Simulation summary

Formula, Case, Method, Remark, Quadrupole coupling C_Q of ²H [MHz], Field-gradient asymmetry η
amorphous InGaZnO4 quenched at 3 K/ps, "H atom (of a hydroxyl; nearest O at 0.992 and 1.79 Å; its O has Ga at 1.85 Å (which has 4 O), Ga at 2.14 Å (5 O)) at interstitial H (charge +1; as a hydroxyl; nearest metals Ga at 2.3 Å, Ga at 2.6 Å, In at 2.8 Å, In at 3.1 Å and In at 3.1 Å)", LAK on r2SCAN geometries, "such values missed their lab check, which had only other elements; a learned potential made the glass", 0.212, 0.10